| Compound | Space group | Functional | Result | experiment |
|---|---|---|---|---|
| Re | Fm-3m | PBEsol | electronic density of states near the Fermi level (within about 0.2 eV) 0.839 states/eV per atom; average band velocity magnitude at EF 7.448 10⁵ m/s; Voigt–Reuss–Hill shear modulus 199.7 GPa; E_VRH 511.8 GPa; elastic modulus C11 596.0 GPa; elastic modulus C12 287.1 GPa | Re (P63/mmc): shear modulus = 174.5 GPa (296 K); Re (hcp, P63/mmc): Young's modulus = 460 GPa (293 K, in tension) |
| Zr4CN3 | P4/mmm | PBEsol | atomic volume 12 Å³ per atom | - |